Mg₂SrSb₂O₈ (space group R3̄), +2.25% biaxial strain in (0001), no Poisson relaxation; HSE06 hybrid DFT; mean distance to the nearest neighbour: 2.005 Å; shortest distance from O to its first shell of neighbours: 1.851 Å; longest distance from O to its first shell of neighbours: 2.105 Å
In₅CoLa (space group P4/mmm), +1.5% shear deformation between [100] and [001]; r2SCAN meta-GGA; mean distance to the nearest neighbour: 2.872 Å; shortest distance from Co to its first shell of neighbours: 2.700 Å; longest distance from Co to its first shell of neighbours: 2.745 Å
MnNi2Ga3 (space group P4/mmm), on the lattice of MnNi2Al3; r2SCAN meta-GGA; mean distance to the nearest neighbour: 2.507 Å; mean distance from the Ga site to its first shell of neighbours: 2.626 Å
Zr5Sb4 (space group P63/mcm), -3% biaxial strain in the (11-20) plane, other dimensions held; r2SCAN meta-GGA; mean distance to the nearest neighbour: 2.857 Å; shortest distance from Zr to its first shell of neighbours: 2.817 Å; longest distance from Zr to its first shell of neighbours: 3.079 Å
Sn₅S₆Te₄ (space group P3m1), +1.6% biaxial strain in (0001), no Poisson relaxation; r2SCAN+D3(BJ); mean distance to the nearest neighbour: 2.714 Å; shortest distance from Te to its first shell of neighbours: 2.890 Å; longest distance from Te to its first shell of neighbours: 2.898 Å
Ru₂CeCP (space group Cmcm), +2.25% biaxial strain in (001), no Poisson relaxation; r2SCAN meta-GGA; mean distance to the nearest neighbour: 2.164 Å; shortest distance from Ce to its first shell of neighbours: 2.704 Å; longest distance from Ce to its first shell of neighbours: 2.704 Å
In₃Al₄As₄Bi₃ (space group R3m), same cell size and shape as In₃Al₄As₄Sb₃; r2SCAN meta-GGA; mean distance to the nearest neighbour: 2.565 Å; mean distance from the Bi site to its 4 nearest neighbours: 2.728 Å
tantalum monoarsenide (space group I4₁md), +5.4% shear deformation between [110] and [001]; r2SCAN meta-GGA; mean distance to the nearest neighbour: 2.586 Å; shortest distance from Ta to its first shell of neighbours: 2.586 Å; longest distance from Ta to its first shell of neighbours: 2.640 Å
ScInSi2O7 (space group Imma), -3% biaxial strain in the (001) plane, other dimensions held; r2SCAN meta-GGA; mean distance to the nearest neighbour: 1.815 Å; shortest distance from Si to its first shell of neighbours: 1.732 Å; longest distance from Si to its first shell of neighbours: 1.767 Å
CuPd₃Pt₂ (space group P4/mmm), under uniaxial strain of +1.6% in the [100] direction, other dimensions fixed; r2SCAN meta-GGA; mean distance to the nearest neighbour: 2.693 Å; shortest distance from Cu to its first shell of neighbours: 2.620 Å; longest distance from Cu to its first shell of neighbours: 2.810 Å
PtAgKF₆ (space group P312), +2% biaxial strain in (0001), no Poisson relaxation; r2SCAN meta-GGA; mean distance to the nearest neighbour: 2.101 Å; shortest distance from K to its first shell of neighbours: 2.711 Å; longest distance from K to its first shell of neighbours: 2.711 Å
Co₂Pt₃Mo₃ (space group Pmm2), +3% shear deformation between [001] and [100]; DFT (PBEsol); mean distance to the nearest neighbour: 2.584 Å; shortest distance from Mo to its first shell of neighbours: 2.480 Å; longest distance from Mo to its first shell of neighbours: 2.909 Å
Ga₂AlIn₅PAs₇ (space group Pm), -4.5% biaxial strain in (100), no Poisson relaxation; HSE06 hybrid DFT; mean distance to the nearest neighbour: 2.461 Å; shortest distance from Ga to its first shell of neighbours: 2.375 Å; longest distance from Ga to its first shell of neighbours: 2.429 Å
Al₂RuCo₃ (space group Cm), same cell size and shape as Co₃NiAl₂; DFT (PBEsol); mean distance to the nearest neighbour: 2.411 Å; mean distance from the Ru site to its 12 nearest neighbours: 2.555 Å
ZrIn₃La₃Te₈ (space group R3̄m), same cell size and shape as Y₃In₃ZrTe₈; r2SCAN meta-GGA; mean distance to the nearest neighbour: 3.086 Å; mean distance from the La site to its 6 nearest neighbours: 3.176 Å
Zn₃CoMg₂ (space group R3̄m), +1.2% shear deformation between [112̄0] and [11̄00]; r2SCAN meta-GGA; mean distance to the nearest neighbour: 2.621 Å; shortest distance from Co to its first shell of neighbours: 2.496 Å; longest distance from Co to its first shell of neighbours: 2.505 Å
MgPbSe₂ (space group Amm2), same cell size and shape as PbCdSe₂; r2SCAN+rVV10; mean distance to the nearest neighbour: 2.722 Å; mean distance from the Mg site to its 5 nearest neighbours: 2.877 Å
Zn₇Pt (space group Fm3̄m), +1.5% biaxial strain in (110), no Poisson relaxation; r2SCAN meta-GGA; mean distance to the nearest neighbour: 2.706 Å; shortest distance from Pt to its first shell of neighbours: 2.706 Å; longest distance from Pt to its first shell of neighbours: 2.747 Å
MoPb₃O₆ (space group C2/m), same cell size and shape as Ca₃MoO₆; HSE06 hybrid DFT; mean distance to the nearest neighbour: 2.009 Å; mean distance from the Pb site to its first shell of neighbours: 2.371 Å
NbW5Mo (space group Fmm2), +2.25% biaxial strain in the (001) plane, other dimensions held; r2SCAN meta-GGA; mean distance to the nearest neighbour: 2.759 Å; shortest distance from W to its first shell of neighbours: 2.744 Å; longest distance from W to its first shell of neighbours: 3.280 Å
delafossite AgInO2 (space group R-3m), -3% biaxial strain in the (11-20) plane, other dimensions held; HSE06 hybrid DFT; mean distance to the nearest neighbour: 2.047 Å; shortest distance from In to its first shell of neighbours: 2.130 Å; longest distance from In to its first shell of neighbours: 2.151 Å
C6H6N2O4S (space group Cc), +0.75% shear strain between [001] and [010]; HSE06+D3; mean distance to the nearest neighbour: 1.179 Å; shortest distance from O to its first shell of neighbours: 1.223 Å; longest distance from O to its first shell of neighbours: 1.425 Å
HgCa₃O (space group Pm3̄m), same cell size and shape as Ca₃ZnO; r2SCAN meta-GGA; mean distance to the nearest neighbour: 2.601 Å; mean distance from the Hg site to its 12 nearest neighbours: 3.396 Å
C₉H₆FNO₃Se (space group P1̄), same cell size and shape as C₉H₆FNO₃S; HSE06+D3; mean distance to the nearest neighbour: 1.245 Å; mean distance from the Se site to its 4 nearest neighbours: 1.699 Å